Compound, Space group, Case, Theory, Result
monoclinic intermetallic HfFeZn11, C2/m, -, r²SCAN, plasma energy 2.97 eV; Fermi velocity v_F (rms) 4.12 ×10⁵ m/s; ρλ 25.1 ×10⁻¹⁶ Ω m²; plasma frequency along the direction where it is lowest 2.43 eV; Drude plasma energy (maximum over directions) 3.75 eV; ρλ along the most favorable axis 17.1 ×10⁻¹⁶ Ω m²
orthorhombic lithium osmium bromide Li3OsBr8, C222, -, r2SCAN+rVV10, average spin moment per Os atom including induced moments 3 Bohr magnetons
cubic La6Sn2ON, Fm-3m, 119Sn Mössbauer spectroscopy, r2SCAN+rVV10, isomer shift at Sn nuclei (CaSnO3 or SnO2 standard) 1.76 mm/s; Mössbauer quadrupole splitting of tin 0.00 mm/s
K2CeEr2S6, C2/m, -, r2SCAN+rVV10 shifted to the HSE06 gap, "RI (λ = 589 nm, ⊥ ab plane) 2.13; refractive index for 589 nm light polarised parallel to the a-axis 2.44; n_b(589 nm) 2.44"
triclinic YAsSe4, P-1, -, HSE06, calculated bandgap 1.33 eV
K2Mg3SiP4, C222, -, r²SCAN, d_NN(Si–P) 2.32 angstrom; d_NN(Mg–P) 2.51 angstrom; d_NN(K–P) 3.44 angstrom
tetragonal intermetallic Nb6VRh, I4/mmm, -, r²SCAN, shear modulus 60.6 GPa; modulus of elasticity in tension 164 GPa; Poisson coefficient 0.35; theoretical density 8.75 g/cc; modulus of hydrostatic compression 182 GPa; universal anisotropy factor A_U 0.32
monoclinic scandium vanadium oxide Sc2V4O9, P2/c, -, r2SCAN+U, valence-band separation E_v1 − E_v2 within the VBM spin channel 0.00 eV